HSE06+D3 run on rhombohedral PtBTe3 (R-3) finished: ΔH_f = -0.26 eV/atom